Calculated properties

compound, symmetry, observed, functional, result
NaNb₄O₆, P4/mmm, -, r²SCAN, ρ 5.83 g/cm³; ΔE vs. competing phases 56 meV/atom; cohesive energy (E_coh) 6.42 eV atom⁻¹; D(EF) 0.26 per eV per atom
Ca₄AgSi₄, Immm, -, r²SCAN, ρ 3.07 g/cm³; ΔE vs. competing phases 52 meV/atom; cohesive energy (E_coh) 3.83 eV atom⁻¹; D(EF) 0.35 per eV per atom
rhombohedral antimony tritelluride, R3̄m, density = 6.44 g/cm³ (tetradymite), vdW-DF3-opt2, ρ 6.39 g/cm³; ΔE vs. competing phases -29 meV/atom; D(EF) 0.00 per eV per atom
Li₂BaGeO₄, I4̄2m, -, r²SCAN, ρ 4.60 g/cm³; cohesive energy (E_coh) 4.92 eV atom⁻¹
CsGaSeBr₂, P1̄, -, r²SCAN, ρ 3.86 g/cm³; ΔE vs. competing phases 6 meV/atom; cohesive energy (E_coh) 3.08 eV atom⁻¹
Cs₂AgAuS₂, C2/m, -, r²SCAN+rVV10, ρ 5.49 g/cm³; ΔE vs. competing phases -3 meV/atom; cohesive energy (E_coh) 3.30 eV atom⁻¹
Y2Pd2Pb, P4/mbm, -, GGA-PBE, ρ 8.68 g/cm³; ΔE vs. competing phases -39 meV/atom; cohesive energy (E_coh) 4.59 eV atom⁻¹; D(EF) 0.57 per eV per atom
VRu3C, Pm-3m, -, r²SCAN, ρ 9.62 g/cm³; ΔE vs. competing phases 301 meV/atom; cohesive energy (E_coh) 6.18 eV atom⁻¹; D(EF) 0.85 per eV per atom
ordered Cs₁.₅Na₀.₅O, R3̄m, -, r²SCAN+rVV10, ρ 4.21 g/cm³; ΔE vs. competing phases 67 meV/atom; cohesive energy (E_coh) 2.70 eV atom⁻¹
Li4Cd5V8O27, P3, -, r²SCAN, ρ 4.97 g/cm³; ΔE vs. competing phases 147 meV/atom; cohesive energy (E_coh) 5.02 eV atom⁻¹
K3H, Cmcm, -, r²SCAN+rVV10, ρ 0.98 g/cm³; ΔE vs. competing phases 48 meV/atom; cohesive energy (E_coh) 1.38 eV atom⁻¹; D(EF) 0.39 per eV per atom
Sr2Ni5Si3, Ibam, -, r²SCAN+rVV10, ρ 5.78 g/cm³; ΔE vs. competing phases 163 meV/atom; cohesive energy (E_coh) 4.67 eV atom⁻¹; D(EF) 0.73 per eV per atom
Sc₂Ir₃AgCd₂, P4/mmm, -, r²SCAN, ρ 12.14 g/cm³; ΔE vs. competing phases 80 meV/atom; cohesive energy (E_coh) 4.84 eV atom⁻¹; D(EF) 0.34 per eV per atom
sodium trifluorostannate, R3c, -, r²SCAN, ρ 3.78 g/cm³; cohesive energy (E_coh) 4.03 eV atom⁻¹
calcium magnesium silicide, Pnma, -, GGA-PBEsol, ρ 2.29 g/cm³; D(EF) 0.06 per eV per atom
Pt₁₃In₉, C2/m, -, r²SCAN, ρ 15.23 g/cm³; ΔE vs. competing phases 59 meV/atom; cohesive energy (E_coh) 4.87 eV atom⁻¹; D(EF) 0.32 per eV per atom
BC₂N, Pmm2, -, r²SCAN+D4, ρ 3.47 g/cm³; ΔE vs. competing phases 521 meV/atom
ordered Zr₀.₅Ti₀.₅N, R3̄m, -, r²SCAN, ρ 6.42 g/cm³; D(EF) 0.402 per eV per atom
CuThNTe, P4/nmm, -, r²SCAN, ρ 8.93 g/cm³; ΔE vs. competing phases 14 meV/atom; cohesive energy (E_coh) 5.53 eV atom⁻¹
ordered Sn₀.₅Ge₀.₅Se, R3̄m, -, r²SCAN+rVV10, ρ 5.98 g/cm³; ΔE vs. competing phases 69 meV/atom; cohesive energy (E_coh) 3.52 eV atom⁻¹; D(EF) 0.01 per eV per atom
NaNbN₂, Pna2₁, -, r²SCAN+rVV10, ρ 3.91 g/cm³; ΔE vs. competing phases 21 meV/atom; cohesive energy (E_coh) 5.39 eV atom⁻¹
Lu₂ZnS₄, Pnma, -, r²SCAN, ρ 5.68 g/cm³; ΔE vs. competing phases 12 meV/atom; cohesive energy (E_coh) 5.06 eV atom⁻¹
Lu₃NiGa₃Ge₂, P6̄2m, -, r²SCAN, ρ 9.58 g/cm³; ΔE vs. competing phases -9 meV/atom; cohesive energy (E_coh) 4.49 eV atom⁻¹; D(EF) 0.41 per eV per atom
ScMgB₂N, R3m, -, r²SCAN, ρ 3.36 g/cm³; ΔE vs. competing phases 122 meV/atom; cohesive energy (E_coh) 5.48 eV atom⁻¹; D(EF) 0.15 per eV per atom